DFT results

| Crystal | System | Functional | Average bond length for the stretching mode [Å] | Bond-projected interatomic force constant in Cartesian coordinates [eV/Å²] |
|---|---|---|---|---|
| α-cristobalite SiO2(101) with 4.9 single silanols per nm² | band of the C-H stretch of CH bonded to two C and Ru (5 modes per cell) at the reacting site before the step O-Ru(C5H5)* + H2O + H2O → O-Ru(OH)* + CpH + H2O (earlier: RuCp2 binds at O-H and loses Cp as CpH), 1.6 nm² cell | r2SCAN+rVV10 | 1.081 | 33.7 |